Formula & Space group & System & Method & Remark & Result \\
\hline
atomic N adsorbed on Ru(0001) precovered with 2.9 tmm per nm² & - & 1.02 nm² cell, tmm: trimethylenemethane & optB88-vdW//rev-vdW-DF2 & the same calculation in rev-vdW-DF2 missed its lab check on clean surfaces & formation energy ΔE_f with respect to gaseous NH3 and H2 -0.10 eV; ΔE_ads relative to the clean surface (positive = weaker adsorption) 0.28 eV \\
tungsten carbide & P-6m2 & one P atom captured by the C monovacancy & RPBE on rescaled r²SCAN geometries & not checked against measurements; the small cell strains the interstitial, raising its energy & common logarithm of the vacancy content per matrix atom that puts half of the P in P–vacancy complexes at 100 °C -93.7; common logarithm of the vacancy content per matrix atom that puts half of the P in P–vacancy complexes at 400 °C -51.7; common logarithm of the vacancy content per matrix atom that puts half of the P in P–vacancy complexes at 800 °C -32.2 \\
ZB gallium arsenide & - & iron at an interstitial site (Fe_i), charge +1, spin 3/2, about C3v symmetry, nucleus: Ga with 4 As at 2.39 to 2.50 Å and 1 Fe at 2.62 Å, 2.62 Å from the atom with the most spin & PBEsol on HSE06 geometries & - & spin density integrated over the atom's Voronoi cell 0.005 electrons \\
w-aluminum nitride & - & nitrogen-site carbon neighboring aluminum-site yttrium (C_N–Y_Al), charge 0, spin 1/2, about C3v symmetry, nucleus: Al with 4 N at 1.89 to 1.95 Å, 7.15 Å from the atom with the most spin & DD-PBE0 on HSE06 geometries & the isotropic part lacks core polarization & ²⁷Al isotropic hyperfine coupling constant 1.02 MHz; ²⁷Al dipolar hyperfine coupling b (A_∥ = a_iso + 2b) 0.26 MHz \\
B replacing the dangling-bond Ge (backed by two Ge and one O) near HfO2 on Ge(001) & - & distance from interface 2 0.3 Å, within Ge, underside (001) face adjoining HfO2 & HISS & one site in one model; shallow levels aren't counted & most stable charge state over the full Ge bandgap 0.00 e \\
cobalt & Fm-3m & atomic nitrogen adsorbed on the (111) surface, unreconstructed stepped (332) surface with 11.3 Å wide terraces separated by close-packed, {111}-microfaceted B steps, one N every 7.3 Å along the step direction & r²SCAN+rVV10 on rescaled PBEsol geometries & this method missed its lab check; a single point with large forces left, so relaxing it would change the energy & energetic preference for the best step site over the best terrace site (positive for accumulation at steps) 0.17 eV; ΔE_step per unit step length (N, terrace → step) -22 meV/Å; log₁₀(θ_step/θ_terrace) for the most favorable step and terrace sites in the dilute Boltzmann limit at 25 °C 2.8; log₁₀(θ_step/θ_terrace) for the most favorable step and terrace sites in the dilute Boltzmann limit at 200 °C 1.8; log₁₀(θ_step/θ_terrace) for the most favorable step and terrace sites in the dilute Boltzmann limit at 400 °C 1.3 \\
A-type lanthanum oxide & - & lanthanum-site cobalt (Co_La), overall spin moment 4 μB when the defect charge is 0, 3 μB when it is -1 & HISS & the host also self-traps holes; such barriers missed their lab check, and real ones can be far lower & Marcus hole-capture barrier, q = -1 0.16 eV \\
CH4 adsorbed on Ir(100) & - & - & rev-vdW-DF2 & - & C–H bond length in the adsorbate 1.10 angstrom \\
third transition state in the aqueous cleavage of the Ge-Ge bond of Ge(GeH3)(OH)2-GeH3 (a cluster model of germanium) by OH⁻ & - & 6 further explicit waters, etchant at 1 mol/L, associative path; at this point: H transfer & ωB97M-V/SMD//B3LYP-D4 & - & IAO-derived charge of the germanium center 1.31 e; leaving Ge atom charge (IAO) -0.08 e \\
wurtzite gallium nitride & P63mc & gallium-site iron neighboring beryllium at an interstitial site (Fe_Ga–Be_i), minimum-energy configuration at every charge state & HSE06 & not checked against measurements & lowest principal value of the force dipole tensor at defect charge q = +1, Fermi level at the top of the valence band (positive when it dilates the crystal) 7.2 eV; elastic dipole tensor, middle principal component, q = +1, E_F at VBM, positive if the defect expands the lattice 7.6 eV; highest elastic dipole principal value for the defect with charge +1, Fermi level at the top of the valence band (expansion positive) 12.1 eV \\
indium gallium zinc oxide & R3m & indium-site tantalum (Ta_In), ordered host, 1×10²⁰ defects per cm³ in charge state +2, excluding free-carrier scattering & r²SCAN + T-matrix and Boltzmann transport & this method missed its lab check on dopants that give free carriers; the defect's scattering is probably a little low; the real, disordered material conducts heat much less well & mode-averaged phonon-defect scattering rate at 1 THz with only the interatomic force constants (IFCs) perturbed 0.23 ns⁻¹; mode-averaged phonon-defect scattering rate at 1.5 THz with only the interatomic force constants (IFCs) perturbed 1.6 ns⁻¹ \\
bare Mo(110) & - & band of the Mo-C stretch of CH3 bonded to Mo and Si (mixed with the skeletal bend at Si bonded to three C and three Mo; one mode per cell) at the reacting site after the step SiHMe3 → SiMe3* + H*, 1.1 nm² cell & PBEsol & the product may have lower forms & mean bond distance of the stretching bonds 2.546 angstrom \\
reaction HCl* → Cl* + H* on Si-terminated MnP-type RhSi(011) (axes b < a < c) precovered with 15.2 F per nm² & - & in-plane cell area 1.58 nm² & rev-vdW-DF2 & this method missed its lab check on clean surfaces' barriers; the layer has a lower arrangement that the search missed; the surface itself rearranges; the layer rearranges into a lower form than its reference; may include a further rebuilding of the surface; the layer is metastable; only an estimate, as no saddle converged; a reactant or product has no intact minimum & transition-state energy referenced to the vapor-phase reactant 0.12 eV; E_TS(covered) − E_TS(clean), both relative to the gas phase 0.36 eV \\
H/Ge(111) at a coverage of one H on every top-layer Ge atom & - & etch step (*Ge)3GeH + Br2(g) → (*Ge)3GeBr + HBr(g) (Br2 replacing H), simulation cell of 1.25 nm² & r²SCAN+rVV10 & its k-points omit Γ, so the gap may be too wide & highest occupied orbital energy of the initial slab on the absolute vacuum scale -4.69 eV; position of the slab's lowest empty level prior to reaction, with the vacuum level set to zero -3.21 eV; slab HOMO energy vs. vacuum after reaction, with any gas-phase product removed -4.98 eV; E_LUMO of the reacted slab (E_vac = 0, any gas product removed) -3.49 eV \\
acid dissociation [Fe(C2HO4)(H2O)4]⁺ ⇌ [Fe(C2O4)(H2O)4] + H⁺ in water & - & ligand, in any protonation state: oxalate & LC-ωPBE-D3(BJ)/SMD//B3LYP-D4 with no outer waters and a literature proton hydration energy & the same calculation in ωB97M-V/SMD missed its lab check; the method's mean absolute error on like measurements is 4.1 log units & acid ionization constant (pK_a) at 25 °C 1.6 \\
clean alpha-Al2O3 (0001) & - & band of the rock of CH3 bonded to N (the 3rd highest in wavenumber of 4 such; one mode per cell) at the reacting site after the step SiMe2(NMe2)2 → SiMe2(NMe2)* + NMe2*, in-plane cell area of 1.4 nm² & rev-vdW-DF2 & not checked against measurements; other bonds also changed, which the equation doesn't show; the product may have lower forms & I_IR per cell (E ⊥ surface) 1.7 km/mol \\
the gas-phase protolysis Ni(tmeda)Cl2 + HN(CH3)2 → Ni(N(CH3)2)(tmeda)Cl + HCl & - & tmeda: tetramethylethylenediamine & ωB97M-V//ωB97X-D3(BJ) & this method missed its lab check on transition metals' reaction enthalpies & H(products) − H(reactants) at 298 K 149.3 kJ/mol; ΔG of reaction at 100 °C and 1 bar 158.1 kJ/mol; ΔG of reaction at 200 °C and 1 bar 160.6 kJ/mol; ΔG of reaction at 300 °C and 1 bar 163.0 kJ/mol; ΔG of reaction at 400 °C and 1 bar 165.4 kJ/mol \\
aqueous conversion of [Ce(C5H7O2)2(H2O)4]⁺ (square antiprismatic, doublet, ligand bound by 4 carbonyl O) to [Ce(C5H7O2)2(H2O)5]⁺ (capped square antiprismatic, doublet, ligand bound by 4 carbonyl O) & - & balanced by liquid water; ligand, in any protonation state: acetylacetonate & r²SCAN-D4/SMD//B3LYP-D4 with no outer waters & not checked against measurements; Ce's f orbital was held fixed, which can move it by several kJ/mol & standard Gibbs energy change at 25 °C 0.7 kJ/mol \\
amorphous In-Ga-Zn oxide (In:Ga:Zn = 1:4:1) & - & O atom (bonded to 2 Ga and 1 Zn; to 2 Ga without the defect; 3.54 Å from the defect) at interstitial H (charge -1; as a hydroxyl; nearest metals Ga at 2.3 Å, Ga at 2.5 Å, Ga at 2.5 Å, Ga at 2.9 Å and In at 3.3 Å) & r²SCAN & not checked against measurements; a learned potential made the glass; metals trap two of the electrons, and in HSE06 such forms are almost never as stable as charge +1; includes a lasting rearrangement of the glass; without the cell's charged background, about 0.2 eV higher per unit of positive charge; with the core hole its sign may differ & initial-state ΔBE(O 1s) vs. the O mean in the defect-free film -0.47 eV; initial-state contribution to the O 1s binding energy shift, referenced to the same atom with no defect present 0.00 eV \\
TiSi & Pnma & dissolved Co, rich limits set by the pure elements or spontaneous vacancies, ignoring other compounds & optB86b-vdW on r²SCAN geometries & the same calculation in r2SCAN missed its lab check & Ti-rich equilibrium activation enthalpy of diffusion via V_Ti, with its most stable site as the zero of energy 8.75 eV; activation energy for Si-vacancy-mediated diffusion at equilibrium under Ti-rich conditions, referenced to the most stable site 3.63 eV; activation energy for Ti-vacancy-mediated diffusion at equilibrium under Si-rich conditions, referenced to the most stable site 4.44 eV; Si-rich equilibrium activation enthalpy of diffusion via V_Si, with its most stable site as the zero of energy 5.51 eV \\
Pt/Cu(100) (single adatom, 3% biaxial tensile strain) & - & - & r²SCAN+rVV10 & - & d_TS(ad–Cu), shortest, lowest-barrier hop 2.33 angstrom; saddle-point height over the outermost atom of the clean surface, lowest-energy hopping path 1.67 angstrom; net Bader charge at the saddle point of the lowest-energy hopping path -0.52 e; abs(μ_spin) on the adatom (Hirshfeld, easiest-hop saddle) 0.00 Bohr magnetons \\
IrAl & Pm-3m & vacancy-mediated rhodium diffusion, substituting for Ir, as a complex with a vacant Ir site & r²SCAN & this method missed its lab check; the ideal crystal is unstable in this method; an upper bound & diffusion activation energy at constant vacancy concentration 5.11 eV \\
reaction SiH3CH3* → CH3* + SiH3* on Si-terminated CoSi2(111) precovered with 0.7 iPr-dad per nm² & - & 1.49 nm² cell, iPr-dad: 1,4-diisopropyl-1,4-diazabutadiene & optB88-vdW//rev-vdW-DF2 & the same calculation in rev-vdW-DF2 missed its lab check on clean surfaces' barriers; the clean surface's cell may differ in width & E_TS(covered) − E_TS(clean), both relative to the gas phase 0.10 eV \\
the reaction Ti(N(CH3)2)* + H* → Ti* + HN(CH3)2* on Si/Ti-terminated Ti5Si3(0001) & - & - & RPBE//rev-vdW-DF2 & this method puts whole depositions too far uphill; the program warned about an electronic state & surface reaction energy ΔE, each adsorbate in its own cell 1.18 eV \\